DFT results

Ba2Sr2O(O2)3 (space group Pmma, no. 51), (010) slab by band alignment in G0W0 (on r²SCAN's bands) (remark: from the mean of two faces 0.8 eV apart) → ionisation energy by G0W0 4.97 eV, electron affinity by G0W0 -0.44 eV
HfPt5In2 (space group I4/mmm) by r2SCAN → net moment 0.00 μB per atom
Ni4CoTe8 (space group P-3m1, no. 164), (01-12) slab, spin polarization neglected by r2SCAN → surface energy 0.38 J/m²
SrCu2Si (space group Cmcm, no. 63) by r2SCAN → energy of formation -0.24 eV per atom
Li4CaLa2Al2N6 (space group C2/m) by HSE06 → net moment 0.00 μB per atom
Rh2O3 (space group R-3c), (0001) surface by r²SCAN+rVV10 → surface energy 1.89 J/m²
La3AsSe3 (space group R3c), (11-20) surface by r2SCAN → surface energy 0.77 J/m²
PbCdBr4 (space group P212121) by HSE06 → calculated band gap 3.80 eV
Y4GaSe3 (space group Pm-3m, no. 221), (100) slab by r2SCAN → surface energy 0.69 J/m²
WSi2N4 (space group P63/mmc), (0001) surface by r²SCAN+rVV10 → surface energy 0.23 J/m²
Re3CoB3 (space group Cmcm, no. 63) by r2SCAN → net moment 0.00 μB per atom
Sc7ZrV7O29(CO3) (space group Cm) by HSE06 → energy of formation -2.92 eV per atom
Rb4MgO3 (space group P-1, no. 2) by r²SCAN+rVV10 → net moment 0.00 μB per atom
ThZnAsN (space group P4/nmm, no. 129), V_{N}^0 by r2SCAN → change of the net moment by a vacancy 0.00 μB
Hf5B12 (space group R-3m, no. 166) by r2SCAN → net moment 0.00 μB per atom
CoCu2Ga7 (space group P4/mnc, no. 128), (111) slab, spin polarization neglected by r2SCAN → surface energy 0.89 J/m²
GdBi23TeSe29S6 (space group Cm, no. 8) by r²SCAN+rVV10 → energy of formation -0.42 eV per atom
LiSr4BiTe3 (space group P63/mmc, no. 194) by HSE06 → calculated band gap 1.51 eV
LaNi4Si (space group Cmmm, no. 65), (041) slab, spin polarization neglected by r2SCAN → work function 3.60 eV
ordered Hf0.75Zr0.25C (space group Pm-3m, no. 221) by r2SCAN → net moment 0.00 μB per atom
Cr2Be3Si (space group P4332, no. 212), H_{i} by r2SCAN → binding energy of one added H atom -0.82 eV, volume that one added H atom takes up 3.2 Å³, change of the cell's net moment with one H atom added 0.13 μB
Lu2Ac3Al3O12 (space group Ia-3d, no. 230) by r2SCAN → shear modulus 74 GPa, Young's modulus 189 GPa
Ca2CoFeO5 (space group Ima2) by r2SCAN → largest atomic moment 3.70 μB, magnetisation 0.00 T, lead of parallel spins over the best other order -194 meV per magnetic atom
Rb2TiO3 (space group P-1, no. 2) by r2SCAN → net moment 0.00 μB per atom
Ca10(AsO4)6(O2) (space group P1) by HSE06 → calculated band gap 4.27 eV
LuBi2InS6 (space group Pmn21, no. 31) by the study of doping limits (r²SCAN+rVV10, against HSE06's band edges) → n-type doping limit below the conduction-band bottom 0.03 eV
HfV3O9 (space group Cc) by r²SCAN+U → bulk modulus 37 GPa
RbTlTi2O5 (space group Cm, no. 8), (111) slab by r2SCAN → surface energy 0.49 J/m²
Ba3(O2)4 (space group C2/m, no. 12) by r2SCAN → volume 17.1 Å³ per atom
ordered Sn0.5Ge0.5 (space group F-43m, no. 216) by r2SCAN → bulk modulus 54 GPa
NaCa2YO4 (space group I-42m, no. 121) by r2SCAN → density 3.87 g/cm³, energy above competing phases 14 meV/atom, cohesive energy 5.71 eV/atom
Lu3TaV7SiO24 (space group P1, no. 1) by HSE06 → calculated least direct gap 2.53 eV, density 5.81 g/cm³, energy above competing phases 117 meV/atom